Computed values

BaLaPd4Ge2Si2 (P4/mmm), (103) surface / DFT-r2SCAN / surface energy 0.89 J/m2
η2-CuAl (No. 12), (31-3) surface / DFT-r2SCAN / surface energy 1.41 J/m2
HfNbBC (No. 63), (131) surface / DFT-r2SCAN / surface energy 2.78 J/m2
Ca4LaAsSe4 (I4/m), (001) surface / r2SCAN+rVV10 / surface energy 0.60 J/m2
IrSiTe (No. 14), (31-1) surface / r2SCAN+rVV10 / surface energy 1.37 J/m2
Na2Ag2GaAl3O8 (No. 1), (01-1) surface / DFT-r2SCAN (remark: may be polar) / surface energy 1.29 J/m2
lead tin telluride (Pb2Sn7Te10) (No. 123), (100) surface / r2SCAN+rVV10 / surface energy 0.32 J/m2
NaWO3 (Cmcm), (010) surface / DFT-r2SCAN / surface energy 0.46 J/m2
Cu3AlSiSe5 (No. 9), (111) surface / DFT-r2SCAN / surface energy 0.29 J/m2
Li2BaMgTe3 (C2/m), (001) surface / DFT-r2SCAN / surface energy 0.34 J/m2
cobalt manganese antimonide (Co2MnSb) (No. 63), (010) surface / DFT-r2SCAN / surface energy 0.44 J/m2
ZnGaGeN3 (No. 9), (010) surface / r2SCAN+rVV10 / surface energy 1.97 J/m2
tetragonal PTO (No. 99), (001) surface / DFT-r2SCAN (remark: may be polar) / surface energy 2.24 J/m2
magnesium tin telluride (Mg2Sn5Te8) (No. 166), (0001) surface / DFT-r2SCAN / surface energy 0.09 J/m2
Ta2Co2GaSb (I-42d), (103) surface, no spin / r2SCAN+rVV10 / surface energy 2.84 J/m2
RbLiBa2Hg2Se2S2F2 (C2/m), (010) surface / r2SCAN+rVV10 / surface energy 0.37 J/m2
Sr2Si3O8 (No. 4), (10-1) surface / DFT-r2SCAN / surface energy 1.04 J/m2
Hf2GeN (P63/mmc), (20-21) surface / DFT-r2SCAN / surface energy 1.62 J/m2
RbPaO3 (Pm-3m), (110) surface / r2SCAN+rVV10 / surface energy 1.22 J/m2
Zr16O7N17 (No. 1), (11-3) surface / DFT-r2SCAN / surface energy 1.31 J/m2
TaSbO4 (No. 33), (011) surface / DFT-r2SCAN / surface energy 0.89 J/m2
copper iridium oxide (CuIr2O6) (No. 150), (12-31) surface / DFT-r2SCAN / surface energy 1.58 J/m2
Th4Fe4AlSi3 (P4mm), (001) surface / DFT-r2SCAN / surface energy 0.59 J/m2
Y3Ru2In intermetallic (No. 63), (132) surface / r2SCAN+rVV10 / surface energy 1.42 J/m2